Computed values

VSrSeO$_{6}$ (P-31c) by DFT (r2SCAN) -> rms displacement at 298 K (Sr, c) 0.075 Å, rms displacement at 298 K (Sr, perpendicular to c) 0.098 Å, rms displacement at 298 K (V, c) 0.087 Å, rms displacement at 298 K (V, perpendicular to c) 0.071 Å, rms displacement at 298 K (Se, c) 0.079 Å, rms displacement at 298 K (Se, perpendicular to c) 0.067 Å
ZrBa$_{2}$Se$_{2}$S$_{2}$ (I4/mmm) by r2SCAN+rVV10 -> rms displacement at 298 K (S, c) 0.131 Å, rms displacement at 298 K (S, perpendicular to c) 0.108 Å
Ba2YF7 (P21/c) by DFT (r2SCAN) -> rms displacement at 298 K (Ba, a) 0.100 Å, rms displacement at 298 K (Ba, b) 0.089 Å, rms displacement at 298 K (Ba, c) 0.087 Å, rms displacement at 298 K (Y, a) 0.087 Å, rms displacement at 298 K (Y, b) 0.082 Å, rms displacement at 298 K (Y, c) 0.083 Å
PdCuO$_{2}$ (Pmna) by DFT (r2SCAN) -> rms displacement at 298 K (Cu, a) 0.066 Å, rms displacement at 298 K (Cu, b) 0.085 Å, rms displacement at 298 K (Cu, c) 0.085 Å, rms displacement at 298 K (Pd, a) 0.060 Å, rms displacement at 298 K (Pd, b) 0.074 Å, rms displacement at 298 K (Pd, c) 0.073 Å
Na2CrTi2Se6 (P-1) by DFT (r2SCAN) -> rms displacement at 298 K (Ti, a) 0.110 Å, rms displacement at 298 K (Ti, b) 0.099 Å, rms displacement at 298 K (Ti, c) 0.113 Å, rms displacement at 298 K (Se, a) 0.093 Å, rms displacement at 298 K (Se, b) 0.094 Å, rms displacement at 298 K (Se, c) 0.102 Å
ZnCaSrAsP (Cmc2$_{1}$) by DFT (r2SCAN) -> rms displacement at 298 K (P, a) 0.081 Å, rms displacement at 298 K (P, b) 0.091 Å, rms displacement at 298 K (P, c) 0.085 Å
orthorhombic LaTiO3 (Pnma) by r2SCAN+U -> rms displacement at 298 K (La, a) 0.080 Å, rms displacement at 298 K (La, b) 0.076 Å, rms displacement at 298 K (La, c) 0.074 Å, rms displacement at 298 K (Ti, a) 0.064 Å, rms displacement at 298 K (Ti, b) 0.061 Å, rms displacement at 298 K (Ti, c) 0.060 Å
ZnBa$_{2}$As$_{2}$ (Ibam) by r2SCAN+rVV10 -> rms displacement at 298 K (As, a) 0.108 Å, rms displacement at 298 K (As, b) 0.103 Å, rms displacement at 298 K (As, c) 0.099 Å